First-principles data

| Crystal | Symmetry | System | Theory | Remark | Result |
|---|---|---|---|---|---|
| tetragonal Hf2N3Ti | I4/mmm, #139 | - | DFT-r2SCAN | - | mean Bader charge (Hf) 2.13 e; mean Bader charge (Ti) 1.65 e; mean Bader charge (N) -1.97 e |
| tetragonal Mo3N4Ta3 | P4mm, #99 | - | DFT-r2SCAN | metallic, and in good metals electrons carry most of the heat | bulk over shear modulus 1.85; longitudinal sound speed 6.69 km/s; transverse sound speed 3.75 km/s; mean sound speed 4.17 km/s; Debye temperature 549 K; minimum lattice thermal conductivity 1.5 W/(m K) |
| Sc3Sn | Pmmn | 119Sn Mössbauer spectrum | DFT-r2SCAN | - | isomer shift against CaSnO3 or SnO2 (Sn) 1.61 mm/s; quadrupole splitting (Sn) -0.40 mm/s; field gradient Vzz (Sn) 4.59 ×10²¹ V/m²; field gradient's asymmetry (Sn) 0.59 |
| Sr2F5 | Ibam | - | DFT-r2SCAN | - | field gradient Vzz (Sr) 3.60 ×10²¹ V/m²; field gradient's asymmetry (Sr) 0.30; quadrupole coupling size (Sr) 26.6 MHz; highest NQR line (Sr) 4.40 MHz |